| Formula | Case | Theory | Remark | (-2/-3) charge transition level above the VBM of Al0.25Ga0.75As [eV] | Thermodynamic transition level (-2/-3), energy below the conduction band edge of Al0.25Ga0.75As [eV] |
|---|---|---|---|---|---|
| near-interface V_As in a pseudomorphic Al0.25Ga0.75As/GaAs(001) heterostructure | d_int = 7.8 Å in Al0.25Ga0.75As (interface #2), 1NN shell: 1 Al, 3 Ga | hybrid DFT (HSE06) | one site in one model; a metastable level; not converged with the cell's size; this method missed its lab check | 1.22 | 0.35 |